With RPA@PBEsol, we obtain for TaW2S4 (space group C2/m) (remark: doubtful: it includes the strain energy of another functional's geometry) a formation energy from the elements of -0.72 eV/atom.
Calculations on BaSiCl6 (space group Fm-3m) with AM05 yield a formation energy from the elements of -1.54 eV/atom.